Calculated properties

Crystal, Space group, Case, Theory, Remark, Result, experiment
ZnSe, P4/nmm, -, PBE+D3(BJ), -, mass per unit volume 5.604 g cm⁻³; average nearest-neighbor distance 2.514 Å; a-axis lattice constant 4.064 Å; lattice constant c 5.179 Å; shortest interatomic distance involving Zn 2.514 Å, ZnSe (F-43m): density = 5.26 g/cm³ (300 K)
ordered Sn0.5Ge0.5O2, P-42_1m, -, AM05, -, formation enthalpy -1.6 eV per atom, -
KCo2In9, P6/mmm, "+3% biaxial strain in the (10-10) plane, other dimensions held", PBEsol, -, theoretical energy band gap 0.0 eV, -
Al2PSb, P-4m2, +2.4% uniaxial strain along [100], PET-OMat-S (machine-learned potential), -, lowest optical-branch frequency at the BZ center (negative for an imaginary mode) 96.89 1/cm, -
TiMo6Al, Pm-3, +1.5% uniaxial strain along [111], PBE, -, volume per atom 16 A^3/atom, -
Li4Mn5Fe3O16, Cm, -, r²SCAN, -, magnetization M 1.1 μB/atom, -
LiSbTe2, R-3m, -, r2SCAN+D3(BJ), doubtful, electron effective mass m* 0.24 m0, -
ordered SnS1.5Se0.5, P3m1, -, vdW-DF-cx, doubtful: it includes the strain energy of another functional's geometry, formation enthalpy -0.6 eV per atom, -
Mn3Al, Pm-3n, -, AM05, -, "near-Fermi-level density of states (DOS, window half-width ≈ 0.2 eV) 1.431 states/eV per atom; spin polarization near the Fermi level 21.61 %; largest local spin magnetic moment μ_spin 0.218 μ_B", -
LaPb2TaO6, Pmm2, -, PBEsol, -, theoretical minimum direct band gap 1.982 eV, -
MgSiO3, Cm, -, MACE-MPA-0 (machine-learned potential), -, lowest optical-branch frequency at the BZ center (negative for an imaginary mode) 82.46 1/cm, -
SnCSi2O8, C2, at 2 GPa, PBE, -, maximum distance from Si to its first-shell neighbors 1.654 Å; volume change -5.131 %, -